Simulation summary

RbAlAsH (P63mc), on the lattice of RbAlPH by DFT-PBEsol => θD from elastic constants 315.0 K